r²SCAN with HSE06 band edges run on yttrium aluminum garnet (YAG), Pd(Al), Wyckoff 16a site with 6 O neighbours, mean distance 1.92 Å, under the most favourable growth conditions, Δμ_Pd = -0.11 eV and Δμ_Al = -6.85 eV relative to the elemental phases (remark: the defect may not keep this charge in a larger cell; not checked against measurements) finished: energy of formation for net charge +2 with the electron chemical potential at the VBM = -1.18 eV